Simulation summary

crystal	symmetry	theory	static dielectric constant
GaSiO3	P-31m	r2SCANh	7.5
FeGeSbO6	P42nm	r2SCAN+U, with HSE06's ε∞	14.1
Na2CoGeO4	Pmn21	r2SCAN+U, with HSE06's ε∞	5.8
SrMg2N2	P-3m1	r2SCANh	15.2
Ca2Ni3O8	C2/m	r²SCAN	11.7
CuBSeS	Cc	r2SCANh	8.8
HgCdTe2	R3m	HSEsol	14.0
spinel MnGa2O4	-	r2SCAN, with HSE06's ε∞	10.6
ZnBeTe2	I-42d	HSEsol	9.1
Na3Co2AlO6	C2/m	r2SCAN+U	7.8
Cu2MgSiSe2S2	Pmn21	r²SCAN	8.6
Tl2HgSiSe4	I-42m	r2SCANh	28.3